Computed values

HSE06 gives La₆MoO₁₂ in R3̄, No. 148 (under 2 GPa) a calculated band gap of 3.7 eV.
r2SCAN+SOC gives AgLaSeTe in R3̄m, No. 166 a ΔEf of -1.4 eV/atom.